Q: What does PET-MAD-S 1.6 (machine-learned potential) give for Ag5CuSn2 [Pmm2, orthorhombic]?
A: The cell volume per atom is 18.1 Å³ per atom.

Q: What does CHGNet 0.3.0 (machine-learned potential) give for ordered In0.25Ga0.75As0.75Sb0.25 [Cm, monoclinic]?
A: The cell volume per atom is 26.6 Å³ per atom.

Task: estimate the GFN1-xTB (tight binding) result for InP ((001) biaxial strain, ε = -1.5%).
Answer: E(ε) − E(0) 2.939 meV/atom and average in-plane stress (σxx + σyy)/2 (tensile > 0) -1.200 GPa

Task: estimate the PBEsol result for ordered ZnTe0.75S0.25 [P-43m, cubic].
Answer: electron effective mass m* 0.10 m₀